Computed values

[harmonic transition-state theory on RPBE//rev-vdW-DF2] the reaction PF* → F* + P* on Rh(100): log10 of the forward rate constant in s⁻¹ at 200 °C = -1.8, log10 of the forward rate constant in s⁻¹ at 300 °C = 0.8, log10 of the forward rate constant in s⁻¹ at 400 °C = 2.6, log10 of the reverse rate constant in s⁻¹ at 300 °C, per site at unit coverages = 5.2
[harmonic transition-state theory on RPBE//rev-vdW-DF2] reaction Hhfac* → hfac* + H* on Al/Cu-terminated η2-CuAl(001) (axes b < c < a), Hhfac: hexafluoroacetylacetone (enol), hfac: hexafluoroacetylacetonate (remark: the surface itself rearranges): log10 of the forward rate constant in s⁻¹ at 200 °C = 5.6, log10 of the forward rate constant in s⁻¹ at 300 °C = 6.9, log10 of the forward rate constant in s⁻¹ at 400 °C = 7.9, log10 of the reverse rate constant in s⁻¹ at 300 °C, per site at unit coverages = 2.7, log10 of the reaction probability per incident gas molecule at 300 °C = -0.1
[harmonic transition-state theory on RPBE//rev-vdW-DF2] breakdown of CCCHCC already adsorbed on Al/Ru-terminated RuAl(110) into CCHCC* and adsorbed C: log10 of the forward rate constant in s⁻¹ at 200 °C = -3.8, log10 of the forward rate constant in s⁻¹ at 300 °C = -0.9, log10 of the forward rate constant in s⁻¹ at 400 °C = 1.3, log10 of the reverse rate constant in s⁻¹ at 300 °C, per site at unit coverages = -5.1
[harmonic transition-state theory on RPBE//rev-vdW-DF2] dissociation of adsorbed HfI4 into adsorbed HfI3 and I on the Hf/N-terminated HfN(100) surface: log10 of the forward rate constant in s⁻¹ at 200 °C = 6.1, log10 of the forward rate constant in s⁻¹ at 300 °C = 7.3, log10 of the forward rate constant in s⁻¹ at 400 °C = 8.1, log10 of the reverse rate constant in s⁻¹ at 300 °C, per site at unit coverages = 8.0, log10 of the reaction probability per incident gas molecule at 300 °C = 0.0